Task: estimate the r²SCAN result for a B-for-Ga substitution neighboring a Ga vacancy in wurtzite GaN in P63mc, No. 186 (overall spin moment 2 μB when the defect charge is -1, 1 μB when it is -2) (remark: such energies were too low in their lab check).
Answer: vertical transition energy for radiative electron capture, initial charge state -1 0.61 eV, vertical electron photoionization energy of the defect in charge state -2 1.34 eV, Eem^vert (h⁺ capture, initial q = -2) 1.02 eV and vertical photoionisation energy for hole release from charge state -1 1.76 eV

Task: estimate the LDA result for polar orthorhombic (Pca21) HfO2 with Ce on 12.5% of the cation sites (coherently strained (001) film, +2% biaxial, disorder represented by one Hf28Ce4O64 quasirandom cell, single ferroelectric domain, 1-axis long, 3-axis parallel to the fluorite-referenced polarization) (remark: not checked against measurements).
Answer: C44 85 GPa, C55 76 GPa and C66 107 GPa

Q: What does r²SCAN give for a Zn atom (bonded to 4 O at 1.94 to 2.06 Å) in amorphous In-Ga-Zn oxide (In:Ga:Zn = 5:1:3) (defect-free, quenched sample 4) (remark: such values missed their lab check; a learned potential made the glass)?
A: The ⁶⁷Zn quadrupolar coupling constant C_Q is 21.5 MHz and the EFG asymmetry parameter η is 0.14.

Task: estimate the harmonic transition-state theory on rev-vdW-DF2 result for *Mo(NH)Br3 → *MoBr3 + *NH on β-Mo2N(001) (Mo/N-terminated) (remark: this method missed its lab check on barriers; the program warned about an electronic state; a reactant or product has no intact minimum).
Answer: log10 of the forward rate constant in s⁻¹ at 200 °C 1.8, log10 of the forward rate constant in s⁻¹ at 300 °C 3.8 and log10 of the forward rate constant in s⁻¹ at 400 °C 5.2

Q: What does ωB97M-V//ωB97X-D3(BJ) give for the gas-phase dissociation SnH2(tBu)⁻ → SnH2 + tBu⁻ (remark: not checked against measurements)?
A: The D(0 K) is 3.30 eV.

Task: estimate the scalar-relativistic MP2 result for an isolated pair of neutral S and Sc atoms (lowest electronic state found, relative to the separate atoms) (remark: not checked against measurements).
Answer: pair interaction energy at an interatomic distance of 2 Å -4.733 eV

Task: estimate the ωB97M-V/SMD//B3LYP-D4 result for H3PO4 attack on cluster-modeled low-k organosilicate (Si(OSiH3)3-CH3) in water with Si-C bond rupture (3 additional explicit water molecules, 1 M etchant, direct pathway without adduct formation) (remark: this method missed its lab check).
Answer: electronic energy of the reactant complex relative to the isolated reactants -38.3 kJ mol⁻¹, electronic energy of the transition state relative to the separated reactants (Si-O forms, Si-C breaks and 2 H transfers) 125.5 kJ/mol and electronic energy of the product complex relative to the isolated reactants -127.6 kJ mol⁻¹

Q: What does r²SCAN+rVV10 give for one H2 molecule on free-standing pristine monolayer InSe (saddle-point configuration for penetration)?
A: The centre-of-mass distance to the sheet's mid-plane is 2.17 Å, the acute angle between the molecule's axis and the sheet's normal is 1 degrees, the q_Bader(molecule) is -0.08 e, the shortest interatomic distance between the molecule's hydrogen and the sheet's indium is 2.43 Å, the H-H bond length in the molecule is 0.740 Å and the pore dilation (average lateral displacement of the closest sheet atoms away from the guest species) is 0.14 Å.

Task: estimate the GGA-PBEsol result for Cu(111) with 1/4 ML of substitutional Bi in the topmost layer (remark: the added element's arrangement is assumed).
Answer: work function φ 3.99 eV

Q: What does transition-state theory on r²SCAN+rVV10 give for HfCl4 adsorbed on a full inhibitor layer of aniline (bound by aniline + OH* → C6H6N* + H2O; 4.2 per nm²) on Cu2O(100) with 5.6 bridging OH per nm² (a model of copper's native oxide) (1.43 nm² cell) (remark: not checked against measurements; the adsorbed precursor has a lower state, perhaps behind a barrier; with estimated vibrations)?
A: The molecular desorption activation energy from the local Arrhenius slope at 250 °C is 0.39 eV, the lg(A/s⁻¹) for desorption of the undissociated molecule, T = 250 °C is 16.5, the decadic logarithm of the molecular desorption rate constant in s⁻¹ at 150 °C is 11.8 and the decadic logarithm of the molecular desorption rate constant in s⁻¹ at 250 °C is 12.7.

Task: estimate the rev-vdW-DF2//r²SCAN+rVV10 result for the reaction Si-H* + SiCl4 → Si-Cl* + SiHCl3 on H/Si(110) (1 H on each first-layer Si) (lateral cell area: 1.25 nm²) (remark: r2SCAN+rVV10 missed its lab check on barriers).
Answer: energy barrier with respect to the adsorbed state 1.82 eV and ETS relative to the separated reactants 1.52 eV

Q: What does r²SCAN-D4//ωB97X-D3(BJ) give for the gas-phase dissociative electron attachment e⁻ + Hacac → acac + H⁻ (parent molecule: acetylacetone (enol), acac: the neutral radical of the acetylacetonato ligand) (remark: not checked against measurements)?
A: The Eth (thermochemical, 0 K) is 3.29 eV.

Q: What does r²SCAN give for the Ir(111)/bcc Ta(110) CSL heterointerface containing H (solute coverage 1 atom per 0.77 nm², 6:5 coincidence cell, 19.5° rotation, Ta strained 0.8% and -1.3%) (remark: not checked against measurements; an idealized interface, with no sites tried inside the Ta; the conductor would break within itself first)?
A: The energy to move a solute from an interstitial site in bulk Ir to the Ir fracture surface (negative if bound) is -1.64 eV.

Q: What does RPBE on r²SCAN+rVV10 geometries give for one Pd atom on suspended single-layer 1H-MoSe2 with one O substituting for Se on the upper side (remark: not checked against measurements)?
A: The out-of-plane diffusion barrier across the sheet from the top side, from the landing site is 3.17 eV and the permeation barrier through the sheet from the lower side, relative to the adsorption site where the atom lands is 3.43 eV.

Q: What does r²SCAN on r²SCAN+rVV10 geometries give for a t-Hf0.5Zr0.5O2 (110) slab in vacuum (P42/nmc, 6 cation layers) (indexed on a 3.6 × 3.6 × 5.2 Å cell, Hf and Zr in alternate planes, 1×2 cell, bare, held to its symmetry) (remark: not checked against measurements)?
A: The energy of the uncleaved crystal above the bulk monoclinic phase (space group P21/c) is 114.1 meV per cation.

Q: What does HSE06 give for the tetragonal (P42/nmc) phase of HfO2 doped with Mn on 6.25% of cation sites, with 3.12% of the O sites vacant for charge compensation (zero external stress, random alloy modelled by one Hf30Mn2O62 SQS) (remark: the same calculation in r2SCAN+rVV10 missed its lab check; the tetragonal cell is distorted, and is tetragonal only on average)?
A: The ⟨ε^S⟩, static relative permittivity is 27.6, the minimum principal static dielectric constant (clamped, constant strain) is 22.2, the ε2^S (static, ε1^S ≤ ε2^S ≤ ε3^S, principal values) is 26.4 and the greatest principal value of the static relative permittivity tensor at zero strain change is 34.1.

Task: estimate the HSE06 (relaxed in HSE06) + transition-state theory with r²SCAN prefactors result for oxygen vacancy in amorphous In–Ga–Zn–O (In:Ga:Zn = 4:1:1) (realization no. 6 of the 174-atom cell) (remark: a learned potential made the glass; not checked against measurements; the highest saddle's energy is only estimated).
Answer: Ea from an Arrhenius fit of the defect diffusivity over 100–400 °C, charge state +2 0.92 eV and log10 of the pre-exponential factor of the diffusion coefficient in cm²/s, q = +2, from 100 to 400 °C -1.5

Q: What does r²SCAN give for an H atom (neighbours Zn at 1.70 Å (which has 4 O); nearest O at 2.33 and 2.47 Å) with the most spin in its sphere at interstitial H (charge 0; as H on metal; nearest metals Zn at 1.7 Å, Ga at 2.5 Å, Ga at 2.8 Å, Ga at 2.9 Å and In at 2.9 Å) in In-Ga-Zn oxide (amorphous, 1:2:1 metal atomic ratio) (remark: a learned potential made the glass; this form is never the stable one in HSE06)?
A: The s contribution to the local spin moment in the PAW sphere is 0.262 electrons.

Task: estimate the HSE06 result for a Ru-for-Y substitution in rhombohedral FOY.
Answer: emission linewidth at 300 K for hole capture by the -1 charge state 0.71 eV

Q: What does GGA-PBEsol give for interstitial Si in BN in F-43m (neutral) (remark: from a small supercell, whose images affect the defect strongly)?
A: The shortest Si–B interatomic distance is 1.95 Å and the Si–B stretching force constant for the nearest B atom is 10.8 eV/Å².

Task: estimate the HSE06 on r²SCAN geometries result for an O atom (bonded to 1 In and 2 Ga; 3.39 Å from the defect) at an O vacancy (charge +2; the missing O was bonded to 2 Ga and 1 Zn; nearest metals Zn at 2.3 Å, Ga at 2.5 Å, Ga at 2.7 Å, In at 3.3 Å and Ga at 3.8 Å) in underdense amorphous InGaZnO4 of density 5.24 g/cm³ (remark: such values missed their lab check; a learned potential made the glass; includes a lasting rearrangement of the glass).
Answer: ¹⁷O quadrupolar coupling constant C_Q 3.90 MHz

Task: estimate the ωB97M-V/SMD//B3LYP-D4 with 12 explicit outer waters result for aqueous [Sn(HPO4)(OH)4(H2O)]²⁻ (octahedral, singlet, ligand bound by 1 phosphoryl O, protonated at phosphoryl O; ligand, in any protonation state: phosphate).
Answer: net intrinsic atomic orbital charge of the outer-sphere water molecules -0.55 e

Q: What does GGA-PBEsol give for CaTiO3 with the perovskite structure ((111) film clamped to the lattice of SrRuO3, space group Pc, pseudocubic axes a ≤ b ≤ c) (remark: not checked against measurements)?
A: The lattice constant a is 3.835 Å, the unit cell parameter b is 3.835 Å, the unit-cell edge length c is 3.865 Å, the Vf.u. is 56.78 Å3, the average cation–anion–cation bond angle between linked octahedra is 153.8 ° and the maximum lattice angle deviation from 90° is 1.9 °.

Q: What does r²SCAN+rVV10 on rescaled r²SCAN geometries give for a neutral Cu vacancy in Al2Cu in I4/mcm, No. 140 (Cu chemical potential set to that of the pure element) (remark: not checked against measurements)?
A: The E_f is 1.17 eV.

Q: What does HISS give for V_O + 2 F near the a-HfO2/a-In3GaZn2O8 interface (0.5 angstroms inside the In3GaZn2O8 (amorphous) from interface 2) (remark: one site in one model; the defect moves or rebonds away from this site; a lower structure may be missing; not checked against measurements)?
A: The −ΔE for the capture of 2 free F atoms, EF at the VBM of a-In3GaZn2O8 is 3.12 eV, the energy required to remove 2 F as free atoms, with EF at the mid-gap of amorphous In3GaZn2O8 is 6.31 eV and the energy required to remove 2 F as free atoms, with EF at the CBM of amorphous In3GaZn2O8 is 9.49 eV.

Q: What does LDA give for rutile TiO2 with 2 Al for Ti and 1 O vacancy in 8 formula units (lowest arrangement found, (100) film at +1% biaxial strain, space group P1, the ideal rutile cell's axes) (remark: not checked against measurements)?
A: The lattice constant a is 4.450 Å, the unit cell parameter b is 4.549 Å, the unit-cell edge length c is 2.957 Å, the Vf.u. is 29.92 Å3 and the maximum lattice angle deviation from 90° is 1.8 °.

Q: What does r²SCAN+rVV10 give for an O vacancy near the interface of an amorphous HfO2 layer on a WS2 monolayer (at a depth of 3.2 Å in amorphous HfO2 from interface 1, 3-fold coordinated by Hf) (remark: one site in one model; one charge is only metastable; the same calculation in HSE06 missed its lab check)?
A: The (+1/0) charge transition level above the VBM of monolayer WS2 is 2.38 eV.

Q: What does ωB97X-D3(BJ) give for gaseous AlMe(SiH3)⁻ (singlet, anion of: methyl(silyl)aluminium)?
A: The aluminum–carbon distance is 2.049 Å, the aluminum–silicon distance is 2.575 Å and the θ(C–Al–Si) is 91 °.

Q: What does HSE06-D3(BJ)//r²SCAN+rVV10 give for the reaction CH3O3S* + H2 → MeSO3H + H* at a full inhibitor layer of methanesulfonic acid (bound by MeSO3H + OH* → CH3SO3* + H2O; 0.7 per nm²) on methylated amorphous SiO2 with 2.8 × 10¹⁴ Si-CH3/cm² and 1.4 × 10¹⁴ OH/cm² (SiOCH model) (lateral cell area: 1.45 nm²) (remark: r2SCAN+rVV10 missed its lab check on layers' densities and losses; one patch of a glass that a learned potential made; the slab may have a lower form)?
A: The energy barrier with respect to the adsorbed state is 1.71 eV, the ETS relative to the separated reactants is 1.60 eV, the reaction energy before product desorption, relative to the separated reactants is 0.67 eV, the net reaction energy with reactants and products at infinite separation is 1.26 eV and the energy required to desorb the gaseous product is 0.59 eV.

Q: What does scalar-relativistic r²SCAN give for an isolated neutral V–Xe atom pair (pair potential normalized to the Coulomb repulsion of the bare nuclei, lowest electronic state obtained) (remark: not checked against measurements; r2SCAN's free V atom has a configuration that isn't the lowest in CCSD(T))?
A: The screening function φ(1 Å) is 0.0102, the screening function φ(1.1 Å) is 0.00744, the screening function φ(1.2 Å) is 0.00549, the screening function φ(1.3 Å) is 0.00406, the screening function φ(1.4 Å) is 0.00302 and the screening function φ(1.5 Å) is 0.00225.

Task: estimate the DLPNO-CCSD(T)/CBS//B3LYP-D4 plus ωB97M-V/SMD solvation result for Si-N bond breaking in silicon nitride (modeled by the cluster Si(NH2)3-NH2) by H2O with assistance from F⁻ in aqueous solution (with 3 extra explicit water molecules and 1 M etchant, via an associative route) (remark: this method missed its lab check; ωB97M-V's Si-N barriers are far below those from measured etch rates).
Answer: Gibbs free energy barrier at 25 °C (largest rise from the reactants or any preceding minimum) 102.2 kJ mol⁻¹ and base-10 logarithm of the per-bond Eyring rate in s⁻¹ at 25 °C and an etchant concentration of 1 mol L⁻¹ -5.1

Q: What does r²SCAN give for Si substituting for Ir at the Σ5 (310)[001] symmetric tilt grain boundary in CsCl-type IrAl (one solute atom per 0.85 nm²) (remark: not checked against measurements)?
A: The Rice-Wang change in cleavage work per impurity atom (negative when embrittling), impurity left in place on cleavage is 0.13 eV, the change in ideal work of separation per area, solute remaining where cleavage leaves it is 0.02 J m-2 and the surface segregation energy from a substitutional site in bulk IrAl, solute left at its as-cleaved site (negative if bound) is -2.46 eV.